Calculated properties

With LAK on r2SCAN geometries, we obtain for a Zn atom (bonded to 4 O at 1.84 to 2.07 Å) in amorphous In-Zn mixed oxide with a molar In-to-Zn ratio of 1:5 (no defects, quench #3) (remark: such values missed their lab check; a learned potential made the glass) a ⁶⁷Zn NQCC (C_Q) of 33.5 MHz.